Calculated properties

r2SCAN gives Ca2Au3Ga2 in C2/m an absorption cross section per particle volume (C_abs/V) for a small sphere immersed in water, 400 to 700 nm of 21 μm²/μm³ and an absorption cross section per particle volume (C_abs/V) for a small sphere immersed in water, 700 to 1350 nm of 5.3 μm²/μm³. r2SCAN predicts that Ba2Pd4SnGe3 in #115 has an absorption cross section per particle volume (C_abs/V) for a small sphere immersed in water, 400 to 700 nm of 33 μm²/μm³ and an absorption cross section per particle volume (C_abs/V) for a small sphere immersed in water, 700 to 1350 nm of 4.9 μm²/μm³.